Compound, Symmetry, Case, Theory, Remark, Result
Zn₃Al, "R-3m, #166", -, SevenNet-0 (machine-learned potential), -, C44 14.66 GPa; Poisson's ratio νH in the Hill approximation 0.438; polycrystalline longitudinal sound velocity 3.772 km/s; transverse sound velocity vt of the polycrystalline aggregate 1.250 km/s; θD^el 170.1 K
TiVGe, "Pnma, #62", "(001) surface plane, 4.0 Å film", DFT-r2SCAN, -, mean density of states in a window of roughly ±0.2 eV centred on EF 1.311 states/eV per atom
Ag₂HgSiS₃Se, "Cm, #8", "(010) surface plane, 11.8 Å film", WC, -, valence band maximum below the vacuum level 5.76 eV
Ca2Zn2As3, P-1, "neutral Ca vacancy (10-fold site), 28-atom cell, from the pure elements", PBEsol+D3, doubtful: it includes the strain energy of another functional's geometry, formation enthalpy 4.47 eV